First-principles data

PBEsol + Kubo-Greenwood run on Co2Si (Pnma), randomly placed interstitial O atoms, 12.0 per 100 lattice sites, begun with parallel moments, atoms at rest, averaged over directions (remark: not checked against measurements; may be somewhat high, as the method gives the perfect crystal a resistivity too; the host has few or slow carriers, so it may be off severalfold; any ferromagnetism of this host is weak, and may not be real) finished: ρ_0↑ (↑ = spin parallel to the starting moments) = 350 μΩ-cm, ρ_0↓ (↓ = spin antiparallel to the starting moments) = 460 μΩ-cm
LDA + Kubo-Greenwood on PBEsol geometries run on Ni₃Al (Pm3̄m, #221), random vacancies on the Ni sublattice, 5.8 per 100 lattice sites, or 8% of the Ni sites, begun with parallel moments, atoms at rest, averaged over directions (remark: spin-orbit coupling, which is left out, would probably raise it; any ferromagnetism of this host is weak, and may not be real) finished: ρ_0↑ (↑ = spin parallel to the starting moments) = 73 μΩ-cm, ρ_0↓ (↓ = spin antiparallel to the starting moments) = 79 μΩ-cm
PBEsol + Kubo-Greenwood run on CoAl (Pm3̄m, #221), cobalt atoms randomly occupying aluminum lattice sites, 2.8 per 100 lattice sites, or 6% of the Al sites, begun with parallel moments, atoms at rest, averaged over directions (remark: the extrapolation to zero broadening is over 20% unsure) finished: ρ_0↑ (↑ = spin parallel to the starting moments) = 82 μΩ-cm, ρ_0↓ (↓ = spin antiparallel to the starting moments) = 330 μΩ-cm